Computed values

Calculations on monoclinic Li2TeS [Cm, No. 8] with PET-OMat-S (machine-learned potential) (remark: doubtful: the cell and its end members may not have kept one structure) yield a formation energy referenced to the P-1 phases of LiS and LiTe of 33.82 meV per atom.